## MoSi2-type PdTi2, gallium substitutional on palladium (GaPd), 1 in every 9 substituted
HSE06 hybrid DFT results
substitution energy: 0.5 eV

## YSc2Hf3Ir6 (Immm)
DFT-LDA results
remark: doubtful: it includes the strain energy of another functional's geometry
energy of mixing from ScHfIr2 and YHfIr2 in the I4/mmm structure: 4.606 meV/atom

## ScNiGe (Pnma), (010) surface, 4.0 Å film
HSE06 hybrid DFT results
theoretical smallest direct gap: 0.569 eV

## Ba3Sr5Ti8O24 (P4/mmm), neutral Ti-on-Sr antisite (site 2 of 4), 40-atom cell
r2SCAN meta-GGA results
net spin moment of the cell: 1.999 μB
largest spin moment on one atom: 1.620 μB

## AlGaIn6P8 (R3m), neutral lithium interstitial defect (Li_i), 48-atom simulation cell
r2SCAN meta-GGA results
largest shift of a host atom: 0.095 Å

## ZnCdSn2Sb4 (I-4)
r2SCAN meta-GGA results
formation energy: -0.1 eV per atom

## Ni8LaCa3 (R3m), neutral nickel vacancy (VNi) (site 2 of 4), 36-atom simulation cell
r2SCAN+rVV10 results
density of states within about 0.4 eV of the Fermi level: 0.746 states/eV per atom

## BiIn2IrO8 (Cmmm), (010)-oriented surface, film 6.9 angstroms in thickness
HSE06 hybrid DFT results
remark: not the ground state
mean distance to the nearest neighbour: 2.009 Å
distance between the film's outermost nuclei: 6.250 Å
shortest distance between two atoms: 1.893 Å

## Nb9Ta2 (C2/m), (001)-oriented surface, film 12.4 angstroms in thickness
HSEsol results
density of states within about 0.2 eV of the Fermi level: 1.042 states/eV per atom

## CrZnScO4 (Imma)
vdW-DF-C09 results
largest spin moment on one atom: 2.680 μB

## HfK2H6 (P-62m), sodium substitutional on potassium (NaK), 1 in every 12 substituted
HSE06 hybrid DFT results
lattice constant a: 6.298 Å
lattice constant c: 3.262 Å
mean distance from the doped site to its 9 nearest neighbours: 2.625 Å
change in volume per atom: -1.537 %

## CuCoSnS4 (Imma), Fe substituting for Co, 1 in 4
DFT (PBEsol) results
substitution energy: 0.1 eV

## orthorhombic NiTiSi
WC results
density of states within about 0.4 eV of the Fermi level: 0.537 states/eV per atom

## HfNi4P2 (P42/mnm)
r2SCAN meta-GGA results
density of states within about 0.4 eV of the Fermi level: 0.650 states/eV per atom

## cotunnite PbCl2, (001)-oriented surface, film 14.9 angstroms in thickness
DFT (PBEsol) results
ionization potential: 7.0 eV

## Ga5In3Se6S2 (P3m1), neutral sulfur on the selenium site (SSe) (site 1 of 6), 48 atoms per supercell, pure elements as reference
PET-OMat-S+D3(BJ) (machine-learned potential) results
formation energy: -0.3 eV

## NiPd3Co2 (P3m1), (11-20)-oriented surface, film 3.9 angstroms in thickness
DFT (PBEsol) results
surface energy: 2.2 J/m²

## Sn4VSe10 (C2/m), 2D sheet, 1L
r2SCAN+D3(BJ) results
net magnetic moment: 0.1 μB per atom

## ordered PdSe0.5S1.5 (Pc)
DFT-LDA results
remark: doubtful: it includes the strain energy of another functional's geometry
formation energy: -0.4 eV per atom

## AgScF4 (P21/c)
PET-MAD-S 1.6 (machine-learned potential) results
shear modulus (Hill average): 16.76 GPa
Young's modulus (Hill average): 43.18 GPa
Poisson's ratio (Hill average): 0.288
longitudinal speed of sound in a polycrystal: 3.579 km/s
transverse speed of sound in a polycrystal: 1.952 km/s
elastic Debye temperature: 266.4 K

## AlAg2 (P4/nmm), (100)-oriented surface, film 5.7 angstroms in thickness
r2SCAN meta-GGA results
mean distance to the nearest neighbour: 2.774 Å
distance between the film's outermost nuclei: 4.815 Å
shortest distance between two atoms: 2.712 Å

## 14H-PbI2 (P3m1), 2D sheet, 1L
rVV10 results
cleavage energy: 0.3 J/m²

## AlRuBa2O6 (R-3m), neutral ruthenium on the aluminum site (RuAl) (site 2 of 2), 40-atom simulation cell
DFT (PBEsol) results
remark: not the ground state
net spin moment of the cell: 6.92 μB
largest spin moment on one atom: 1.396 μB

## AgHf (P4/nmm), (001)-oriented surface, film 13.1 angstroms in thickness
GAM results
theoretical band gap: 0.0 eV